Within DFT-r2SCAN, tetragonal Na5BiMo4O16 (No. 88) is found to have an atomic volume of 14.5 Å^3/atom.
Within DFT-HSE06, orthorhombic FrLaO2 (No. 33) is found to have a magnetic moment per atom of 0.00 μB per atom.
hexagonal PdVS2 (No. 194) was studied in r²SCAN, from the optical spectrum, where its plasma frequency of the conduction electrons equals 3.03 eV.
Within r²SCAN+rVV10, InGa2Se3 (P1) is found to have a calculated density of 5.21 g/cm³, a signed distance to the hull of all other phases (positive above) of 9 meV per atom and a cohesive energy of 3.46 eV/atom.